With EAM (force field), we obtain for WPtAu (space group #129) (remark: doubtful: it relaxed to a cell whose proportions differ from the given one's by over 8%) an elastic constant C44 of 52.25 GPa, a ν (Hill average) of 0.431, an aggregate compressional wave velocity V_P of 3.162 km s⁻¹, a transverse wave speed c_T in a polycrystalline solid of 1.103 km s⁻¹ and a Debye temperature from elastic constants of 146.7 K.